First-principles data

formula; symmetry; system; method; result
RbSiTe2; I4/mcm; -; HSE06; electronic density of states near the Fermi level (within about 0.2 eV) 0.244 states/eV per atom
W3Pd2; I4/mmm; same cell size and shape as Nb3Pd2; PBEsol+SOC; electronic density of states near the Fermi level (within about 0.2 eV) 0.815 states/eV per atom
TaRu3; Pmm2; same cell size and shape as CrRu3; LDA (VWN); "electronic density of states near the Fermi level (within about 0.2 eV) 0.968 states/eV per atom; Fermi-surface average of v_F 4.011 10⁵ m/s"
Ca2PtNi3P4; P-4m2; -; HSE06; electronic density of states near the Fermi level (within about 0.2 eV) 0.405 states/eV per atom